DFT results

Calculations on the reaction [C11H19O2]* + Mo(CO)6 → [C11H19O2]Mo(CO)5* + CO at a full inhibitor layer of 2,2,6,6-tetramethyl-3,5-heptanedione (enol) (bound by Hthd + OH* → C11H19O2* + H2O; 1.8 per nm²), less one molecule per cell, on a-Al2O3 slab with 7.2 surface OH per nm² (supercell area 1.11 nm², p_gas = 10 Pa) with transition-state theory on ωB97M-V//r2SCAN+rVV10 (remark: not checked against measurements; one patch of a glass that a learned potential made; the slab has a lower form; with estimated vibrations) yield a log10 of the rate constant of the reaction from the adsorbed state in s⁻¹ (250 °C) of -6.4.
Calculations on the reaction Ru(tmm)(CO)3 → Ru(tmm)(CO)2* + CO* (Ru(tmm)(CO)3 = tricarbonyl(trimethylenemethane)ruthenium) at a full inhibitor layer of methanethiol (bound by MeSH → CH3S* + ½ H2; 6.2 per nm²) on clean TiN(100) (supercell area 1.78 nm², p_gas = 10 Pa) with transition-state theory on optB88-vdW//r2SCAN+rVV10 (remark: not checked against measurements; from a constrained structure, not a true saddle; with estimated vibrations) yield a log10 of the rate constant of the reaction from the adsorbed state in s⁻¹ (250 °C) of -3.3.
Calculations on the reaction O-H* + RuO4 → O-RuO3(OH)* at a full inhibitor layer of benzotriazole (bound by benzotriazole + OH* → C6H4N3* + H2O; 2.1 per nm²) on a-SiO2 slab with 4.1 surface OH per nm² (supercell area 1.45 nm², p_gas = 10 Pa) with transition-state theory on rev-vdW-DF2//r2SCAN+rVV10 (remark: not checked against measurements; one patch of a glass that a learned potential made; the slab has a lower form; with estimated vibrations) yield a log10 of the rate constant of the reaction from the adsorbed state in s⁻¹ (250 °C) of -1.7.
With transition-state theory on rev-vdW-DF2//r2SCAN+rVV10, we obtain for the reaction [C6H17N2Si]* + Hf(NEtMe)4 → NEtMe* + [C6H17N2Si]Hf(NEtMe)3* (Hf(NEtMe)4 = tetrakis(ethylmethylamido)hafnium) at a full inhibitor layer of bis(dimethylamino)dimethylsilane (bound by SiMe2(NMe2)2 → SiC6H17N2* + ½ H2; 1.9 per nm²) on bare Ru(0001) (1.57 nm² cell, gas at 10 Pa) (remark: not checked against measurements; from a constrained structure, not a true saddle; with estimated vibrations) a log10 of the rate constant of the reaction from the adsorbed state in s⁻¹ (250 °C) of -21.2.
With transition-state theory on rev-vdW-DF2//r2SCAN+rVV10, we obtain for the reaction [C4H9S]* + HfCp2Me2 → Me* + [C4H9S]Hf(C5H5)2Me (HfCp2Me2 = bis(cyclopentadienyl)dimethylhafnium) at a full inhibitor layer of butanethiol (bound by BuSH + OH* → C4H9S* + H2O; 3.3 per nm²), less one molecule per cell, on amorphous HfO2 with 6.7 OH per nm² (1.19 nm² cell, gas at 10 Pa) (remark: not checked against measurements; an unconfirmed saddle; one patch of a glass that a learned potential made; with estimated vibrations) a log10 of the rate constant of the reaction from the adsorbed state in s⁻¹ (250 °C) of -0.7.
Calculations on the reaction N-H* + MoO2Cl2 → N-MoO2Cl* + HCl at a full inhibitor layer of 1,2-ethanedithiol (bound by ethanedithiol + NH2* → C2H5S2* + NH3; 3.4 per nm²), less one molecule per cell, on amorphous Si3N4 with 4.3 NH2 and 4.3 NH per nm² (1.16 nm² cell, gas at 10 Pa) with transition-state theory on ωB97M-V//r2SCAN+rVV10 (remark: not checked against measurements; an unconfirmed saddle; its edge-sharing tetrahedra may be unusually reactive; one patch of a glass that a learned potential made; the reference layer relaxed to a lower form; the slab has a lower form; with estimated vibrations) yield a log10 of the rate constant of the reaction from the adsorbed state in s⁻¹ (400 °C) of 5.9.
Calculations on the reaction Mo(PhEt)2 → Mo(PhEt)* + PhEt* (Mo(PhEt)2 = bis(ethylbenzene)molybdenum) at a full inhibitor layer of pyridine (bound by pyridine → C5H4N* + ½ H2; 4.6 per nm²), less one molecule per cell, on Mo(110) (clean surface) (supercell area 1.54 nm², p_gas = 10 Pa) with transition-state theory on rev-vdW-DF2//r2SCAN+rVV10 (remark: not checked against measurements; from a constrained structure, not a true saddle; with estimated vibrations) yield a log10 of the rate constant of the reaction from the adsorbed state in s⁻¹ (250 °C) of -33.7.
Calculations on the reaction [C6H5N]H* + Mo(NMe2)4 → [C6H5N]Mo(NMe2)3* + HNMe2 (Mo(NMe2)4 = tetrakis(dimethylamido)molybdenum) at a full inhibitor layer of aniline (bound by aniline → C6H6N* + ½ H2; 2.0 per nm²) on W(110) (clean surface) (supercell area 1.48 nm², p_gas = 10 Pa) with transition-state theory on optB88-vdW//r2SCAN+rVV10 (remark: not checked against measurements; with estimated vibrations) yield a log10 of the rate constant of the reaction from the adsorbed state in s⁻¹ (250 °C) of -1.1.
Calculations on the reaction O-H* + MoO2Cl2 → O-MoOCl2(OH)* at a full inhibitor layer of ethanol (bound by EtOH + OH* → C2H5O* + H2O; 4.7 per nm²), less one molecule per cell, on a-Ta2O5 slab with 4.7 surface OH per nm² (supercell area 1.27 nm², p_gas = 10 Pa) with transition-state theory on ωB97M-V//r2SCAN+rVV10 (remark: not checked against measurements; one patch of a glass that a learned potential made; the slab has a lower form; with estimated vibrations) yield a log10 of the rate constant of the reaction from the adsorbed state in s⁻¹ (400 °C) of 7.3.